Calculated properties

tetragonal La2Pd4Ge3As (P4mm)
functional: r2SCAN
main component Vzz of the EFG tensor at As: 11.7 ×10²¹ V/m²
asymmetry parameter of the electric field gradient at As: 0.00
modulus of the arsenic nuclear quadrupole coupling e²Qq/h: 88.1 MHz
highest-frequency As NQR line: 44.0 MHz

tetragonal MoPd6In (P4/mmm)
functional: r2SCAN
main component Vzz of the EFG tensor at In: 1.30 ×10²¹ V/m²
asymmetry parameter of the electric field gradient at In: 0.00
modulus of the indium nuclear quadrupole coupling e²Qq/h: 24.2 MHz
highest-frequency In NQR line: 4.04 MHz

tetragonal YNiBN (P4/nmm)
functional: r2SCAN
main component Vzz of the EFG tensor at Y: -2.92 ×10²¹ V/m²
asymmetry parameter of the electric field gradient at Y: 0.00
main component Vzz of the EFG tensor at B: -1.43 ×10²¹ V/m²
asymmetry parameter of the electric field gradient at B: 0.00
modulus of the boron nuclear quadrupole coupling e²Qq/h: 1.40 MHz
highest-frequency B NQR line: 0.700 MHz

orthorhombic LaPdIn (Pnma)
functional: r2SCAN
main component Vzz of the EFG tensor at La: 7.97 ×10²¹ V/m²
asymmetry parameter of the electric field gradient at La: 0.57
modulus of the lanthanum nuclear quadrupole coupling e²Qq/h: 39.7 MHz
highest-frequency La NQR line: 8.22 MHz
main component Vzz of the EFG tensor at Pd: 15.7 ×10²¹ V/m²
asymmetry parameter of the electric field gradient at Pd: 0.06

trigonal TlCuMn2Cl8 (P-3)
functional: r²SCAN+U+rVV10
main component Vzz of the EFG tensor at Tl: 0.56 ×10²¹ V/m²
asymmetry parameter of the electric field gradient at Tl: 0.00
main component Vzz of the EFG tensor at Cu: -0.48 ×10²¹ V/m²
asymmetry parameter of the electric field gradient at Cu: 0.00
modulus of the copper nuclear quadrupole coupling e²Qq/h: 2.53 MHz
highest-frequency Cu NQR line: 1.26 MHz

rhombohedral YNi4ZnGa2 (R-3m)
functional: r2SCAN
main component Vzz of the EFG tensor at Y: -3.72 ×10²¹ V/m²
asymmetry parameter of the electric field gradient at Y: 0.00
main component Vzz of the EFG tensor at Zn: -0.32 ×10²¹ V/m²
asymmetry parameter of the electric field gradient at Zn: 0.00
modulus of the zinc nuclear quadrupole coupling e²Qq/h: 0.951 MHz
highest-frequency Zn NQR line: 0.285 MHz

tetragonal Y2RuAlC (P4/mmm)
functional: r2SCAN
main component Vzz of the EFG tensor at Al: -1.23 ×10²¹ V/m²
asymmetry parameter of the electric field gradient at Al: 0.00
modulus of the aluminum nuclear quadrupole coupling e²Qq/h: 4.34 MHz
highest-frequency Al NQR line: 1.30 MHz
main component Vzz of the EFG tensor at C: -3.25 ×10²¹ V/m²
asymmetry parameter of the electric field gradient at C: 0.00

tetragonal Ti2Ga2Al (P4/m)
functional: r2SCAN
main component Vzz of the EFG tensor at Ti: 2.57 ×10²¹ V/m²
asymmetry parameter of the electric field gradient at Ti: 0.71
modulus of the titanium nuclear quadrupole coupling e²Qq/h: 15.3 MHz
highest-frequency Ti NQR line: 3.11 MHz
main component Vzz of the EFG tensor at Ga: -7.20 ×10²¹ V/m²
asymmetry parameter of the electric field gradient at Ga: 0.77

orthorhombic MgIrIn4 (Pmma)
functional: r2SCAN
main component Vzz of the EFG tensor at Mg: -2.22 ×10²¹ V/m²
asymmetry parameter of the electric field gradient at Mg: 0.33
modulus of the magnesium nuclear quadrupole coupling e²Qq/h: 10.7 MHz
highest-frequency Mg NQR line: 3.14 MHz

orthorhombic Pd3Sn2Sb (Cmcm)
functional: r2SCAN
main component Vzz of the EFG tensor at Sn: 4.81 ×10²¹ V/m²
asymmetry parameter of the electric field gradient at Sn: 0.54
main component Vzz of the EFG tensor at Sb: 2.76 ×10²¹ V/m²
asymmetry parameter of the electric field gradient at Sb: 0.29
modulus of the antimony nuclear quadrupole coupling e²Qq/h: 36.3 MHz
highest-frequency Sb NQR line: 10.7 MHz

Sn4SBr6 (C2/m)
functional: r²SCAN+rVV10
main component Vzz of the EFG tensor at S: -1.93 ×10²¹ V/m²
asymmetry parameter of the electric field gradient at S: 0.90
modulus of the sulfur nuclear quadrupole coupling e²Qq/h: 3.23 MHz
highest-frequency S NQR line: 1.82 MHz

Sr3AgAu3 (C2/m)
functional: r2SCAN
main component Vzz of the EFG tensor at Ag: 5.89 ×10²¹ V/m²
asymmetry parameter of the electric field gradient at Ag: 0.28

monoclinic AgTa2Se2S4 (C2/m)
functional: r²SCAN+rVV10
main component Vzz of the EFG tensor at Se: -9.30 ×10²¹ V/m²
asymmetry parameter of the electric field gradient at Se: 0.67

tetragonal LaRh2SnP (P4/nmm)
functional: r2SCAN
main component Vzz of the EFG tensor at P: -3.13 ×10²¹ V/m²
asymmetry parameter of the electric field gradient at P: 0.00

orthorhombic Ag2TiSnS4 (Pmn21)
functional: r2SCAN
main component Vzz of the EFG tensor at Sn: -6.66 ×10²¹ V/m²
asymmetry parameter of the electric field gradient at Sn: 0.52

monoclinic Cs4H2BrCl (P2/m)
functional: r²SCAN+rVV10
main component Vzz of the EFG tensor at Br: 1.22 ×10²¹ V/m²
asymmetry parameter of the electric field gradient at Br: 0.30
modulus of the bromine nuclear quadrupole coupling e²Qq/h: 9.13 MHz
highest-frequency Br NQR line: 4.63 MHz
main component Vzz of the EFG tensor at Cl: 0.61 ×10²¹ V/m²
asymmetry parameter of the electric field gradient at Cl: 0.26